## SnLi3 (Fm-3m)
PET-OMat-S (machine-learned potential) results
ΔEf: -0.40 eV per atom

## SnK2SeTe (P21/m)
DFT (PBEsol) results
ΔEf: -0.82 eV per atom